DFT results

We ran HSE06-D3(BJ)//r2SCAN+rVV10 on the reaction O-TaCl4* + NH3 → O-TaCl3(NH2)* + HCl (co-reactant's ligand exchange; following O-H* + TaCl5 → O-TaCl4* + HCl; the grafted Ta is bonded to one O and one OH of the surface) on α-cristobalite SiO2(101) with 4.9 single silanols per nm² (1.63 nm² cell) (remark: r2SCAN+rVV10 missed its lab check on barriers) and found that its Ea from the adsorbed state is 1.57 eV, its saddle-point energy relative to the separated reactants is 0.03 eV, its Ea,rev (from adsorbed products) is 0.02 eV and its ΔE‡_overall, largest rise from any state to a subsequent one, desorption step included is 1.93 eV. We ran HSE06-D3(BJ)//r2SCAN+rVV10 with a ωB97M-V cluster correction on the etch step (*Si)2(*SiH)CF + HF(g) → (*Si)(*SiH)CHF + *SiF (HF breaking the C-Si back bond; C in place of the reacting Si atom) on Si(100)-(2×1), with one H on each dimer atom (1.18 nm² cell) (remark: r2SCAN+rVV10 missed its lab check on barriers) and found that its Ea (from the adsorbed state) is 1.90 eV, its relative TS energy (separated reactants = 0) is 1.54 eV and its ΔE‡_rev is 2.46 eV.